First-principles data

When MgP<sub>2</sub>O<sub>6</sub> (C2/m) is calculated with r²SCAN+D3(BJ), the mean electron effective mass is 0.47 m_e.